Al2Ti in Cmmm, 0.2 at.% excess Al, with the a axis shorter than b
functional: r2SCAN + dilute-defect thermodynamics
remark: this method missed its lab check on diffusion in compounds; a lower path may exist; uses lower magnetic states in which it wasn't relaxed
effective activation energy of Ti vacancy diffusion along the c axis at 300 °C (formation + migration): 4.08 eV
effective E_a of diffusion by the divacancy mechanism at 300 °C, c direction, sum of formation and migration energies: 4.47 eV